{"formula": "GeSiO4", "sg": "C2", "case": "+1.5% biaxial strain in the (001) plane", "xc": "SevenNet-l3i5 (machine-learned potential)", "energy relative to the unstrained cell [meV/atom]": 1.500, "mean in-plane stress, positive in tension [GPa]": 0.966}